First-principles data

PBE0-D3(BJ)/SMD//B3LYP-D4 run on the aqueous cleavage of the Si-O bond of SiF3-OSiH3 (a cluster model of SiO2) by HF with H3PO4, 3 further explicit waters, etchant at 1 mol/L, its parts already together, associative path (remark: this method missed its lab check; in ωB97M-V/SMD it lies below a neighboring minimum, so is no barrier from that side) finished: ΔG(TS3, 2 H transfers) vs. separated reactants at 25 °C = 14.7 kJ/mol